compound  symmetry  theory  result
Sc$_2$MgB$_6$  P6/mmm  r2SCAN meta-GGA  modulus of rigidity 183 GPa; modulus of elasticity in tension 412 GPa
alpha-NaVO3  C2/c  r2SCAN meta-GGA  total magnetic moment per atom 0.00 μB/atom